ordered Cs0.25K0.25Li0.5Cl (Cmmm) was studied in HSE06 hybrid DFT, where its highest zone-centre vibration of the computed cell equals 215.1 cm⁻¹.
matlockite-type BaHCl was studied in GGA-PBEsol, where its highest zone-centre vibration of the computed cell equals 888.8 cm⁻¹.
ordered Sc0.25Al0.75N (Amm2) was studied in optPBE-vdW, where its highest zone-centre vibration of the computed cell equals 787.6 cm⁻¹.
Within GGA-PBEsol, Rb2Ge2SbBi (Cm) is found to have a highest zone-centre vibration of the computed cell of 207.8 cm⁻¹.
La6TlIn3 (Pmm2) was studied in PET-OMAD-S (machine-learned potential), where its highest zone-centre vibration of the computed cell equals 146.1 cm⁻¹ and its energy of mixing from La3In2 and La3Tl2 in the Immm structure equals -0.726 meV/atom.
Within GGA-PBEsol, Ac2SeSCl2 (P-4m2) is found to have a highest zone-centre vibration of the computed cell of 236.7 cm⁻¹ and an energy of mixing from AcSCl and AcSeCl in the F-43m structure of 2.875 meV/atom.
InAl2AsPSb (C2) was studied in HSE06 hybrid DFT, where its highest zone-centre vibration of the computed cell equals 391.2 cm⁻¹ and its energy of mixing from InAl2P2Sb and InAl2As2Sb in the Imm2 structure equals 0.510 meV/atom.
Ta3W2Rh (P4/mmm) was studied in PET-MAD-S 1.6 (machine-learned potential), where its highest zone-centre vibration of the computed cell equals 184.6 cm⁻¹.